Simulation summary

Calculations on InScS3(010) surface in Cmc21 with r²SCAN yield an ionization potential of 6.8 eV.
Calculations on the (110) surface plane of kanonaite (AlMnSiO5) with r²SCAN yield an ionization potential of 7.3 eV.
With r²SCAN, we obtain for Lu12Sb3AsO28(30-1) surface in C2/m an ionization potential of 6.2 eV.